Computed values

Within HSE06-D3(BJ) on r2SCAN+rVV10 geometries, a bilayer of α-In2Se3-type In2Te3 (fourfold side down) on α-In2Se3-type In2Te3 (fourfold side up) in AcBbA CbBaC stacking (atomic planes listed from the bottom, A/B/C for anions and a/b/c for cations) (remark: not checked against measurements; sensitive to the layer spacing, which this method didn't relax) is found to have an energy relative to AcBbA BaAcB stacking of -20.79 meV per unit cell.